DFT results

Compound; Symmetry; Method; Average nearest-neighbor distance at the 8-coordinate Ag site [angstrom]
monoclinic Ag2Li2RhO4; C2/m; GGA-PBEsol; 2.619